Q: What does PBE give for the (101̄0) RuNi surface (space group R3̄m) (5.3 Å thick layer)?
A: The mean distance to the nearest neighbour is 2.501 Å, the distance between the film's outermost nuclei is 4.377 Å and the shortest distance between two atoms is 2.431 Å.

Task: estimate the PBEsol result for scheelite-type zirconium orthogermanate.
Answer: calculated smallest direct gap 4.016 eV

Task: estimate the PBE result for the (112̄0) strontium nitride fluoride surface (space group R3̄m) (3.8 Å thick layer).
Answer: surface energy 0.7 J/m²

Q: What does HSE06 give for the (110) rock salt zinc monoxide surface (10.7 Å thick layer)?
A: The electron affinity is 4.8 eV.
As measured, ZnO (phase not stated) has an electron affinity of 4.1 eV (from conduction band level relative to vacuum).